compound & symmetry & functional & result \\
\hline
Sc2SnC & P63/mmc & r²SCAN & formation energy -0.8 eV/atom \\
UNpFeB₆ & Pbam, #55 & r²SCAN & volume 10 Å³/atom \\